Computed values

compound & space group & functional & result \\
\hline
barium iron osmium oxide Ba4FeOs2O12 & R-3m & r2SCAN & Os–O nearest-neighbor distance 1.84 Å; Fe–O nearest-neighbor distance 2.05 Å; Ba–O nearest-neighbor distance 2.77 Å \\
Cr2Fe3Al3 intermetallic & Immm & r2SCAN & Cr–Fe nearest-neighbor distance 2.46 Å; Fe–Al nearest-neighbor distance 2.49 Å \\
BaZnSn intermetallic & P6_3/mmc & r2SCAN & Zn–Sn nearest-neighbor distance 2.71 Å; Ba–Zn nearest-neighbor distance 3.68 Å \\
calcium magnesium chloride CaMgCl4 & P2/m & r2SCAN+rVV10 & Mg–Cl nearest-neighbor distance 2.51 Å; Ca–Cl nearest-neighbor distance 2.70 Å \\